## LaBiAl2O6 (space group P42/mcm), -2% biaxial strain in the (001) plane
HSE06@PBE results
calculated energy band gap: 4.07 eV

## Nb2Si3C4Ge (space group R3m)
rev-vdW-DF2 results
calculated energy band gap: 0.00 eV

## zinc aluminum zirconium nitride ZnAl2ZrN4 (space group Pm), at 3 GPa
HSE06@PBE results
calculated energy band gap: 3.81 eV

## PbSi2C3 (space group P63mc), +3% biaxial strain in the (11-20) plane
HSE06@PBE results
calculated energy band gap: 0.94 eV

## intermetallic CdIn (space group R-3m)
RPBE results
calculated energy band gap: 0.00 eV

## Ga4N3P (space group P-6m2)
HSE06@PBE results
calculated energy band gap: 0.95 eV

## Al3P2As (space group P3m1), on the lattice of Ga3P2As
HSE06@PBE results
calculated energy band gap: 1.99 eV

## Fe2SSe (space group P-6m2)
LDA results
calculated energy band gap: 0.00 eV